PBEsol gives the (100) surface of WMo intermetallic in #65 (9.4 Å slab) an E$_{vac}$ − E$_{F}$ of 4.1 eV.